Computed values

* Li₂CaGeO₄ (space group I-42m, #121): r2SCAN energy of the self-trapped hole level above the valence band maximum 2.09 eV, EST (hole) 0.67 eV
* Rb₂MgCl₄ (space group I4/mmm, #139): r2SCAN+rVV10 energy of the self-trapped hole level above the valence band maximum 2.60 eV, EST (hole) 0.91 eV, energy barrier for small-polaron hopping of holes 0.226 eV
* SnGe3O8 (space group Immm): r2SCAN energy of the self-trapped hole level above the valence band maximum 1.23 eV, EST (hole) 0.21 eV, depth of the self-trapped hole level on O 1.23 eV
* CsInP₂S₇ (space group C2, #5): r2SCAN energy of the self-trapped hole level above the valence band maximum 1.22 eV, EST (hole) 0.32 eV
* In₂SnO₅ (space group Cmcm, #63): r2SCAN energy of the self-trapped hole level above the valence band maximum 1.60 eV, EST (hole) 0.49 eV
* KBi5Nb4O18 (space group Cm): r2SCAN energy of the self-trapped hole level above the valence band maximum 1.28 eV, EST (hole) 0.496 eV
* Mg₂HgS₃ (space group Fdd2, #43): r2SCAN energy of the self-trapped hole level above the valence band maximum 1.16 eV, EST (hole) 0.10 eV
* RbC₄N₅ (space group P2₁/c, #14): r2SCAN energy of the self-trapped hole level above the valence band maximum 1.53 eV, EST (hole) 0.572 eV